DFT results

Crystal	Case	Functional	Remark	Result
product complex (PC) for the abstraction WF₆(g) + CH₃(g) → WF₅(g) + CH₃F(g)	doublet	ωB97M-V//ωB97X-D3(BJ)	not checked against measurements; strong spin-orbit coupling is left out	enthalpy at 298 K with respect to the infinitely separated reactants -42.2 kJ mol⁻¹
intermediate structure of antiparallel bilayer PtS₂ halfway between its AbC-AcB and AbC-BaC states	sites lettered from the bottom, anions in capitals	r2SCAN+rVV10	not checked against measurements	E_tot − E_tot(AbC AcB stacking) 22.38 meV per unit cell; d_int (distance between the layers' facing atomic planes) 3.061 Å